## hexagonal CaLaPt₂Ni₆B₂ (space group P6/mmm), neutral Ni-on-B antisite, 36-atom cell, from the pure elements
r2SCAN+rVV10 results
E_form: 3.23 eV

## monoclinic Al₆NP₄As (space group Pm), neutral P-on-As antisite, 48-atom cell, from the pure elements
revTPSS results
remark: doubtful: it includes the strain energy of another functional's geometry
E_form: -0.46 eV

## monoclinic In₃Ga₂N₅ (space group Cm), neutral N interstitial, 30-atom cell, from the pure elements
GAM results
remark: doubtful: it includes the strain energy of another functional's geometry
E_form: 3.62 eV

## (101̄1) rhombohedral PtCu₆ surface (space group R3̄m), 3.5 Å film
r2SCAN+D3(BJ) results
surface energy per unit area: 2.11 J/m^2